{"formula": "monoclinic HfO₂(001) sandwiched between TaC(001) electrodes", "case": "Ta atom (bonded to 5 C at 2.14 to 2.33 Å; 2.2 Å from the defect's centre; in the electrode's outer plane) at an O vacancy (2.1 Å into the monoclinic HfO2(001) from the electrode's outer plane) in a stack", "xc": "r2SCAN ΔSCF", "remark": "atoms' shifts narrowly missed their lab check; one small model of the interface; the stack has a lower, rebuilt form; atoms move off their sites", "difference of the Ta 4f binding energy from that of gaseous TaF5 (the solid's counted from the Fermi level, and the gas's from the vacuum level) [eV]": -12.17, "core-level Ta 4f binding-energy shift (relative to the mean line inside the electrode without the defect) [eV]": -0.19}
{"formula": "TaN(001)–amorphous HfO₂–TaN(001) junction with O added at an areal density of 4.8 nm⁻²", "case": "Ta atom (bonded to 5 N at 2.21 to 2.26 Å and 1 Ta at 2.87 Å; 3.0 Å from the defect's centre; 2.1 Å into the electrode from the electrode's outer plane) at O on N's site (0.9 Å outside the electrode's outer plane) in a stack", "xc": "LAK ΔSCF on r2SCAN geometries", "remark": "atoms' shifts narrowly missed their lab check; one small model of the interface; the stack has a lower, rebuilt form", "difference of the Ta 4f binding energy from that of gaseous TaF5 (the solid's counted from the Fermi level, and the gas's from the vacuum level) [eV]": -12.05, "core-level Ta 4f binding-energy shift (relative to the mean line inside the electrode without the defect) [eV]": -0.27}
{"formula": "TaN(001)–amorphous SiO₂–TaN(001) junction with O added at an areal density of 4.0 nm⁻²", "case": "Ta atom (bonded to 6 N at 1.78 to 2.54 Å; bonded to the added N; in the electrode's outer plane) at interstitial N (2.0 Å into the amorphous SiO2 from the electrode's outer plane) in a stack", "xc": "LAK ΔSCF on r2SCAN geometries", "remark": "atoms' shifts narrowly missed their lab check; one small model of the interface; atoms move off their sites", "difference of the Ta 4f binding energy from that of gaseous TaF5 (the solid's counted from the Fermi level, and the gas's from the vacuum level) [eV]": -11.51, "core-level Ta 4f binding-energy shift (relative to the mean line inside the electrode without the defect) [eV]": 0.22}